Simulation summary

We ran PBE+D3(BJ) on a bismuth atom occupying a sulfur lattice site (next to 3 Nb) in WNbS4 in P-6m2 (1 in 16) and found that its substitution energy E_sub is 1.92 eV.

We ran PBE+rVV10L on a bismuth atom occupying a selenium lattice site (site 3 of 3) in GaIn3TeSe3 in P3m1 (1 in 12) (remark: doubtful: it includes the strain energy of another functional's geometry) and found that its substitution energy E_sub is 1.84 eV.

When a nickel atom occupying a zinc lattice site in ZnCdMgO3 in Cm (1 in 6) is calculated with LDA (remark: doubtful: it includes the strain energy of another functional's geometry), the substitution energy E_sub is 2.54 eV.

When a germanium atom occupying a gallium lattice site (site 3 of 4) in Ga6As5Sb in R3 (1 in 12) is calculated with PBEsol, the substitution energy E_sub is 1.21 eV.

When a tellurium atom occupying a phosphorus lattice site in Sn4As3P in Pm-3m (1 in 4) is calculated with r²SCAN+SOC (remark: doubtful: it includes the strain energy of another functional's geometry), the substitution energy E_sub is -0.48 eV.

When Sb substituting for Sn (next to 4 Si) in Sn2Ge3Si7 in P3m1 (1 in 6) is calculated with r²SCAN, the substitution energy E_sub is 0.59 eV.

We ran PW91 on a silicon atom occupying a germanium lattice site (site 1 of 2) in SnGe3Se8 in P-4 (1 in 6) (remark: doubtful: it includes the strain energy of another functional's geometry) and found that its substitution energy E_sub is -0.57 eV.

We ran PET-OMat-S+D3(BJ) (machine-learned potential) on an aluminum atom occupying a scandium lattice site in InSc2N3 in Immm (1 in 10) and found that its substitution energy E_sub is 2.21 eV.

When a zirconium atom occupying a tin lattice site in a sheet of tin diselenide (SnSe2) (1 in 12) is calculated with PBEsol, the substitution energy E_sub is -2.32 eV.

When a lead atom occupying an indium lattice site (site 2 of 5) in AlIn5As6 in P1 (1 in 10) is calculated with vdW-DF (remark: doubtful: it includes the strain energy of another functional's geometry), the substitution energy E_sub is 0.96 eV.

We ran PBEsol on an arsenic atom occupying a phosphorus lattice site in Al3PSb2 in Cm (1 in 5) and found that its substitution energy E_sub is 0.18 eV.

We ran PET-OMAD-S (machine-learned potential) on a sulfur atom occupying a phosphorus lattice site in Al2NP in R3m (1 in 7) and found that its substitution energy E_sub is -1.25 eV.

We ran PET-OMat-S (machine-learned potential) on Be substituting for Ga in CuAu-ordered Ga2AsSb in P-4m2 (1 in 16) and found that its substitution energy E_sub is 0.42 eV.

When As substituting for Ge in GeSi3 in Fmm2 (1 in 8) is calculated with PBE (remark: doubtful: it includes the strain energy of another functional's geometry), the substitution energy E_sub is 0.29 eV.

We ran MACE-MPA-0 (machine-learned potential) on an iron atom occupying a molybdenum lattice site (next to 6 Te) in Mo2SSeTe2 in P3m1 (1 in 8) (remark: doubtful: it includes the strain energy of another functional's geometry) and found that its substitution energy E_sub is 1.25 eV.

When an oxygen atom occupying a nitrogen lattice site (site 2 of 4) in GaIn3N4 in P3m1 (1 in 16) is calculated with LDA (remark: doubtful: it includes the strain energy of another functional's geometry), the substitution energy E_sub is -2.34 eV.